Simulation summary

We ran hybrid DFT (HSE06) on Sb replacing Al (SbAl) in trigonal AlAgS<sub>2</sub> in #156 (1 in 9) (remark: doubtful: it includes the strain energy of another functional's geometry) and found that its ΔE<sub>sub</sub> is 3.10 eV.
When Te replacing I (TeI) in rhombohedral KICl<sub>2</sub> in #166 (1 in 7) is calculated with DFT-PBEsol, the ΔE<sub>sub</sub> is 1.32 eV.
We ran MACE-MPA-0 (machine-learned potential) on Rb replacing Ba (RbBa) (site 2 of 2) in orthorhombic TiBaO<sub>3</sub> in #20 (1 in 6) and found that its ΔE<sub>sub</sub> is 3.66 eV.
We ran hybrid DFT (HSE06) on Sn replacing In (SnIn) in trigonal AlInSc<sub>4</sub>N<sub>6</sub> in #156 (1 in 4) (remark: doubtful: it includes the strain energy of another functional's geometry) and found that its ΔE<sub>sub</sub> is 0.62 eV.
We ran hybrid DFT (HSE06) on Na replacing Sr (NaSr) (10-fold site) in tetragonal TiSr<sub>3</sub>O<sub>5</sub> in #140 (1 in 12) (remark: doubtful: it includes the strain energy of another functional's geometry) and found that its ΔE<sub>sub</sub> is 4.61 eV.
We ran DFT-PBEsol on Na substituting for Ca in KCaCl3 in Cmcm (1 in 6) and found that its ΔE<sub>sub</sub> is 4.86 eV.
We ran vdW-DF-C09 on K replacing Sr (KSr) in orthorhombic Al<sub>3</sub>GaPt<sub>4</sub>Sr<sub>2</sub> in #21 (1 in 6) (remark: doubtful: it includes the strain energy of another functional's geometry) and found that its ΔE<sub>sub</sub> is 2.01 eV.
When Sb substituting for Ti in beta-Al2TiO5 in Cmcm (1 in 6) is calculated with PET-OMat-S+D3(BJ) (machine-learned potential), the ΔE<sub>sub</sub> is 5.96 eV.
We ran DFT (r2SCAN) on H replacing O (H<sub>O</sub>) (next to 1 V) in cubic V<sub>2</sub>ZrO<sub>7</sub> in #205 (1 in 28) and found that its ΔE<sub>sub</sub> is 4.14 eV.
We ran DFT-PBEsol on Au substituting for Ir in ScIr2In in P4/mmm (1 in 16) and found that its ΔE<sub>sub</sub> is 0.35 eV.
When Cu replacing Ge (CuGe) in cubic Fe<sub>3</sub>Ge in #221 (1 in 8) is calculated with r2SCAN+rVV10, the ΔE<sub>sub</sub> is 0.66 eV.
We ran DFT-PBEsol on Pb replacing In (PbIn) (10-fold site) in monoclinic In<sub>2</sub>AgAu<sub>6</sub>Sb in #8 (1 in 6) and found that its ΔE<sub>sub</sub> is 0.52 eV.
We ran PET-OMat-S (machine-learned potential) on Ga replacing Al (GaAl) in orthorhombic AlFe<sub>2</sub>CrB<sub>4</sub> in #47 (1 in 4) and found that its ΔE<sub>sub</sub> is 0.82 eV.
When Mn replacing Rh (MnRh) in tetragonal Rh<sub>2</sub>Ir<sub>3</sub> in #139 (1 in 10) is calculated with MACE-MPA-0 (machine-learned potential), the ΔE<sub>sub</sub> is -0.43 eV.
When Pb replacing Rh (PbRh) in orthorhombic RhZnScO<sub>4</sub> in #74 (1 in 4) is calculated with hybrid DFT (HSE06) (remark: doubtful: it includes the strain energy of another functional's geometry), the ΔE<sub>sub</sub> is 2.02 eV.
We ran optB86b-vdW on H replacing Li (HLi) in ferroelectric NbLiO<sub>3</sub> in #161 (1 in 14) (remark: doubtful: it includes the strain energy of another functional's geometry) and found that its ΔE<sub>sub</sub> is 2.51 eV.
We ran DFT (LDA) on Ga substituting for Cu in CuCr2Se4 in I41/amd (1 in 4) (remark: doubtful: it includes the strain energy of another functional's geometry) and found that its ΔE<sub>sub</sub> is -0.47 eV.
We ran PET-OMAD-S (machine-learned potential) on Pb replacing Tl (PbTl) in monoclinic TlTe in #15 (1 in 16) and found that its ΔE<sub>sub</sub> is -0.14 eV.
We ran DFT (r2SCAN) on Bi replacing As (BiAs) (site 1 of 3) in rhombohedral Ga<sub>5</sub>PAs<sub>3</sub>Sb in #160 (1 in 12) and found that its ΔE<sub>sub</sub> is 1.27 eV.
When C substituting for N (next to 4 In) in In4GaN5 in I-4 (1 in 15) is calculated with r2SCAN+D4, the ΔE<sub>sub</sub> is 3.39 eV.
When H replacing O (HO) (site 2 of 3) in θ-Al<sub>2</sub>O<sub>3</sub> in #12 (1 in 36) is calculated with DFT (LDA) (remark: doubtful: it includes the strain energy of another functional's geometry), the ΔE<sub>sub</sub> is 8.49 eV.
We ran DFT-PBEsol on Cl replacing N (ClN) (site 2 of 2) in beta-NaFeO2-type MgSiN<sub>2</sub> (1 in 16) and found that its ΔE<sub>sub</sub> is 5.14 eV.
We ran r2SCAN+D4 on P substituting for S in Cu2B2SSe3 in C2 (1 in 4) and found that its ΔE<sub>sub</sub> is 0.98 eV.
When Re replacing vanadium (Re<sub>V</sub>) in A15 SnV<sub>3</sub> (1 in 24) is calculated with DFT-PBEsol, the ΔE<sub>sub</sub> is -0.26 eV.
When La replacing Ba (LaBa) in rhombohedral BiBa<sub>2</sub>I in #166 (1 in 14) is calculated with r2SCAN+SOC (remark: doubtful), the ΔE<sub>sub</sub> is 0.73 eV.
When Br replacing Te (BrTe) in monoclinic InCuSTe in #9 (1 in 8) is calculated with DFT (r2SCAN), the ΔE<sub>sub</sub> is 0.44 eV.
When I substituting for Se in NiAs-type TiSe in P63/mmc (1 in 18) is calculated with PET-OMAD-S (machine-learned potential), the ΔE<sub>sub</sub> is 2.11 eV.
We ran DFT (r2SCAN) on In replacing Al (InAl) in monoclinic Al<sub>4</sub>Au<sub>8</sub>Ca in #12 (1 in 8) and found that its ΔE<sub>sub</sub> is 0.83 eV.
When Ge substituting for Co in Co2FeSi in Fm-3m (1 in 16) is calculated with hybrid DFT (HSE06), the ΔE<sub>sub</sub> is 3.16 eV.
We ran DFT (LDA) on Ga substituting for Pt in Sr2PtPd3 in R-3m (1 in 4) (remark: doubtful: it includes the strain energy of another functional's geometry) and found that its ΔE<sub>sub</sub> is -0.10 eV.
We ran rVV10 on Se replacing S (SeS) (3-fold site) in stibnite Sb<sub>2</sub>S<sub>3</sub> (1 in 24) and found that its ΔE<sub>sub</sub> is 0.27 eV.
We ran DFT (r2SCAN) on Se replacing S (SeS) in monoclinic La<sub>6</sub>SbTe<sub>3</sub>S<sub>2</sub> in #12 (1 in 6) and found that its ΔE<sub>sub</sub> is 0.28 eV.